Simulation summary

S substituted on the Co site at the CoSi2 (fluorite) Σ3 (112)[1-10] symmetric tilt boundary, 0.96 solute atoms per nm²; DFT-r2SCAN (remark: not checked against measurements); energy of segregation from the same kind of site in bulk CoSi2 to the most stable site (negative if bound): -0.44 eV